Calculated properties

formula, system, theory, remark, "core-level C 1s binding-energy shift (relative to C bonded to 3 H and C in gaseous Ru(EtCp)(dmpd), 1.52 Å from its heavy neighbour) [eV]", "initial-state part of the C 1s shift (relative to C bonded to 3 H and C in gaseous Ru(EtCp)(dmpd), 1.52 Å from its heavy neighbour) [eV]", "final-state (screening) part of the C 1s shift (relative to C bonded to 3 H and C in gaseous Ru(EtCp)(dmpd), 1.52 Å from its heavy neighbour) [eV]"
α-cristobalite SiO2(101) with 4.9 single silanols per nm², "C atom (in C7H11Ru; bonded to 3 H and C; one of 2 alike) of the adsorbed product of the step O-H* + Ru(EtCp)(dmpd) → O-Ru(dmpd)* + EtCpH (dmpd = 2,4-dimethylpentadienyl), coverage 0.61 per nm²", r²SCAN ΔSCF on r²SCAN+rVV10 geometries, not checked against measurements; the product may have lower forms, 0.25, 0.84, -0.59